[DFT (PBE)] As, substitutional Te dopant in a sheet, site fraction 1/32 (remark: doubtful): total spin moment per cell = 0.500 Bohr magnetons, maximum local spin moment = 0.083 Bohr magnetons
[DFT (PBEsol)] TaW2Mo [Cmm2], (010) surface, 9.0 Å film: E_vac − EF = 4.82 eV
[SCAN] LaGaO₃, (100)-oriented slab, roughly 8 Å in thickness, outermost O sites occupied by Se: ionisation energy = 6.17 eV
[DFT (PBEsol)] Nb3Mo4 [C2/m]: minimum atomic pair distance r_min = 2.705 angstrom
[DFT (PBE)] (100)-oriented PdNi₅ surface [C2/m, #12], d_slab = 12.4 Å: mean distance to the closest neighbouring atom = 2.493 angstrom, geometric slab thickness excluding atomic radii = 10.44 angstrom, minimum atomic pair distance r_min = 2.445 angstrom
[DFT-LDA] α-Fe: B0 = 244 GPa; vs expt.: bulk modulus = 173 GPa (bcc)
[r2SCAN meta-GGA] (112̄0)-oriented PdNiIn₃ surface [P3m1, #156], d_slab = 4.4 Å: near-Fermi-level density of states (DOS, window half-width ≈ 0.2 eV) = 0.487 states/eV per atom
[DFT (PBE)] Sc₃Zn₂InO₈ [Cm, #8], Zr-on-Sc substitution (site 3 of 3), site fraction 1/6 (remark: doubtful: it includes the strain energy of another functional's geometry): substitution energy = 1.35 eV
[r2SCAN meta-GGA] C15 Laves phase BaRh₂, neutral Ba vacancy, 24-atom simulation cell (remark: doubtful: the average over energy may be far from the value at the Fermi level itself, and can even change the other way): near-Fermi-level density of states (DOS, window half-width ≈ 0.4 eV) = 1.282 states/eV per atom
[WC] TiCrO4 [Pmn21], (100) surface, 8.7 Å film: magnetization M = 0.33 μB/atom
[DFT (PBE)] (010)-oriented Fe₅Ni surface [Cmmm, #65], d_slab = 7.8 Å: E_vac − EF = 4.62 eV
[PET-OMAD-S+D3(BJ) (machine-learned potential)] Sc₂InAlN₄ [P3m1, #156]: G_Hill = 41.83 GPa, Hill-averaged Young's modulus = 114.7 GPa, second-order elastic constant C11 = 233.2 GPa, second-order elastic constant C12 = 126.4 GPa, second-order elastic constant C13 = 131.3 GPa, second-order elastic constant C33 = 143.8 GPa
[DFT (PBEsol)] (112̄0)-oriented In₄GaAs₄Sb surface [R3m, #160], d_slab = 4.3 Å: EA = 3.68 eV
[HSEsol] MgIn₂Se₄ [R3̄m, #166], nanosheet, 2 ML: theoretical Eg = 1.31 eV
[DFT-LDA] Sb₂Te₃, nanosheet: EA = 4.43 eV
[DFT (PBEsol)] MnFeGe4 [I422]: lowest optical phonon frequency at Γ (imaginary shown as negative) = 142.6 cm⁻¹